Simulation summary

Compound & System & Functional & Remark & Bottom of the ALD process temperature window, scan of 50–400 °C [°C] \\
\hline
thermal ALD of Pt on Pt(111) from Pt(MeCp)(CH3)3, then O3, then H2 & doses: 10 Pa for 2 s then 100 Pa for 10 s then 100 Pa for 10 s, with 5 s purges & a mean-field microkinetic model on r²SCAN+rVV10//rev-vdW-DF2 (worse than guessing on published processes) & this model missed its lab check; the model has no sink for the precursor's carbon, so any that stays limits growth & 75 \\